Calculated properties

formula & case & method & remark & result \\
\hline
Ti_3 cluster on monolayer WSe$_{2}$ & most stable isomer not lying flat on the surface & r2SCAN+rVV10 & - & shortest Ti-Ti distance within the cluster 2.32 Å; shortest distance to a surface Se atom 2.67 Å; net Bader charge on the cluster 1.05 e; net Hirshfeld spin moment on the cluster 4.3 μB; adhesion energy against the free cluster frozen in this shape (positive if bound) 2.13 eV \\
Ti_5 cluster on monolayer WS$_{2}$ & lowest-energy flat-lying configuration & r2SCAN+rVV10 & - & shortest Ti-Ti distance within the cluster 2.71 Å; shortest distance to a surface S atom 2.25 Å; net Bader charge on the cluster 4.31 e; net Hirshfeld spin moment on the cluster 0.0 μB; adhesion energy against the free cluster frozen in this shape (positive if bound) 8.71 eV \\
a 4-atom Ti cluster on α-cristobalite SiO2(101) with 4.9 single silanols per nm² & lowest flat-lying form & r2SCAN+rVV10 & may include a change of the surface itself; the flat form isn't level & shortest Ti-Ti distance within the cluster 2.42 Å; shortest distance to a surface O atom 2.05 Å; net Bader charge on the cluster 1.60 e; net Hirshfeld spin moment on the cluster 4.1 μB; adhesion energy against the free cluster frozen in this shape (positive if bound) 3.83 eV \\
supported Ti_4 cluster on bare MgO(100) & most stable isomer not lying flat on the surface & r2SCAN+rVV10 & - & shortest Ti-Ti distance within the cluster 2.47 Å; shortest distance to a surface O atom 2.00 Å; net Bader charge on the cluster 0.04 e; net Hirshfeld spin moment on the cluster 7.4 μB; adhesion energy against the free cluster frozen in this shape (positive if bound) 3.68 eV \\
a 4-atom Ti cluster on Si(111), with one CH3 on each top Si atom & lowest flat-lying form & r2SCAN+rVV10 & the flat form may be barely stable, or a saddle & shortest Ti-Ti distance within the cluster 1.88 Å; shortest distance to a surface H atom 2.28 Å; net Bader charge on the cluster 0.31 e; net Hirshfeld spin moment on the cluster 3.8 μB; adhesion energy against the free cluster frozen in this shape (positive if bound) 1.20 eV \\
6-atom Ti cluster on bare TiN(111), ending in Ti & most stable isomer not lying flat on the surface & PBEsol & the slab's magnetism may be an artefact & shortest Ti-Ti distance within the cluster 2.21 Å; shortest distance to a surface Ti atom 2.58 Å; net Bader charge on the cluster -0.64 e; net Hirshfeld spin moment on the cluster 1.2 μB; adhesion energy against the free cluster frozen in this shape (positive if bound) 14.99 eV \\
titanium cluster containing 5 atoms, supported on iridium(111) & lowest-energy flat-lying configuration & r2SCAN+rVV10 & - & shortest Ti-Ti distance within the cluster 3.05 Å; shortest distance to a surface Ir atom 2.31 Å; net Bader charge on the cluster 5.55 e; net Hirshfeld spin moment on the cluster 2.2 μB; adhesion energy against the free cluster frozen in this shape (positive if bound) 24.87 eV \\
Ti6 cluster adsorbed on the bare (100) surface of distorted cubic TaN & most stable isomer not lying flat on the surface & PBEsol & a soft, vacancy-free slab, unlike the real crystal & shortest Ti-Ti distance within the cluster 2.38 Å; shortest distance to a surface N atom 1.92 Å; net Bader charge on the cluster 2.92 e; net Hirshfeld spin moment on the cluster 0.8 μB; adhesion energy against the free cluster frozen in this shape (positive if bound) 17.66 eV \\
titanium cluster containing 4 atoms, supported on copper(100) & most stable isomer not lying flat on the surface & r2SCAN+rVV10 & - & shortest Ti-Ti distance within the cluster 2.55 Å; shortest distance to a surface Cu atom 2.50 Å; net Bader charge on the cluster 2.15 e; net Hirshfeld spin moment on the cluster 4.7 μB; adhesion energy against the free cluster frozen in this shape (positive if bound) 8.55 eV \\